HSE06 ΔSCF on r2SCAN+rVV10 geometries predicts that a surface Hf atom (bonded to 6 O, and to F of the adsorbate; 1.6 Å below the adsorbate-free surface's top heavy atom; one of 2 alike) beside intact adsorbed ClF3 on hydroxylated monoclinic HfO2(-111), with 2.3 terminal OH and 2.3 bridging OH per nm² (coverage 0.76 per nm²) (remark: its lab check passed, but had no case like this; partly dissociated, with a bond stretched by over 18%; its calibration, in a metal, may not carry over; at best metastable, as a reacted form is lower; less sure for a transition metal in a compound) has a BE(Hf 4f7/2) relative to E_vac of the surface prior to adsorption (single-line experimental calibration) of 21.55 eV.